Computed values

compound; symmetry; system; method; remark; result
CrMnTe2; P-3m1; (10-10) surface, 14.2 Å film; DFT-PBEsol; -; net moment 1.8 μB per atom
1T-HfS₂; -; nanosheet, 1L nanosheet; SevenNet-0+D3(BJ) (machine-learned potential); -; cleavage energy 0.4 J/m²
ordered Ta₀.₂₅Nb₀.₇₅N; Imm2; (100)-oriented surface, film 5.9 angstroms in thickness; DFT-PBE; -; work function 3.5 eV
K5Cl3Br2; C2/m; (100) surface, 13.3 Å film; DFT-PBE; -; ionization potential 6.3 eV
Mg₂ZnO₃; P-3m1; Cu_Zn, 1 out of 6; DFT (r2SCAN); -; substitution energy 2.1 eV
CoCuSn₂; P-3m1; -; DFT-PBEsol; without LO-TO splitting; top optical phonon 250 cm⁻¹
TaW₂N₃; P-6m2; V_N× (next to 3 Ta and 3 W), 24-atom simulation cell, with respect to the elemental phases; DFT-PBE; -; defect formation energy 1.4 eV
TiAl3-type Pd₃In; I4/mmm; (100)-oriented surface, film 6.1 angstroms in thickness; DFT-PBE; doubtful: it includes the strain energy of another functional's geometry; surface energy 1.3 J/m²
Al6As5P; Cm; (010) surface, 18.1 Å film; DFT-PBE; -; "mean distance to the nearest neighbour 2.433 Å; distance between the film's outermost nuclei 16.58 Å; shortest distance between two atoms 2.364 Å"
2H-MoS2; P63/mmc; Bi substituting for S, under +3.6% of biaxial strain in the (0001) plane, 1 in 16; DFT-PBE; doubtful: it includes the strain energy of another functional's geometry; substitution energy 2.2 eV
InTe; P6₃/mmc; nanosheet, 2-layer stack; DFT (LDA); -; ionization potential 5.1 eV
AgFeAs; P4/nmm; (001)-oriented surface, film 12.2 angstroms in thickness; DFT-PBE; doubtful; density of states within about 0.2 eV of the Fermi level 0.504 states/eV per atom